DFT results

| Compound | Space group | System | Theory | Remark | Result |
|---|---|---|---|---|---|
| baddeleyite-type hafnium dioxide | - | W–vacancy defect pair (WHf–VO), in its lowest form at each charge | DD-r²SCAN | not checked against measurements | relaxation volume ΔV$_{rel}$ of the +1 charge state, Fermi energy at the valence band edge -5.4 Å^3; relaxation volume in charge state +1 with the Fermi level at the conduction band minimum -4.1 Å^3 |
| 4H-SiC | P63mc | Au on Si's site, in its lowest form at each charge | hybrid DFT (HSE06) | not checked against measurements | relaxation volume ΔV$_{rel}$ of the -1 charge state, Fermi energy at the valence band edge 9.3 Å^3; relaxation volume in charge state -1 with the Fermi level at the conduction band minimum 8.9 Å^3; rate of change of the formation energy with equibiaxial tensile strain in (001), charge -1, Fermi level at the top of the valence band -134 meV/%; ∂E$_{form}$/∂ε for [100] uniaxial loading with free lateral relaxation, tensile strain positive, charge -1, Fermi energy at the VBM -53 meV/% |